Simulation summary

Calculations on Hf$_{2}$ZrS$_{2}$Te$_{3}$Se (space group Cm) with DFT-LDA (remark: doubtful: it includes the strain energy of another functional's geometry) yield a mixing enthalpy with respect to C2/m Hf$_{2}$ZrS$_{2}$Se$_{4}$ and C2/m Hf$_{2}$ZrS$_{2}$Te$_{4}$ of -1.198 meV/atom.

Calculations on Hf$_{2}$ZrS$_{2}$TeSe$_{3}$ (space group Cm) with DFT-LDA (remark: doubtful: it includes the strain energy of another functional's geometry) yield a mixing enthalpy with respect to C2/m Hf$_{2}$ZrS$_{2}$Se$_{4}$ and C2/m Hf$_{2}$ZrS$_{2}$Te$_{4}$ of 6.815 meV/atom.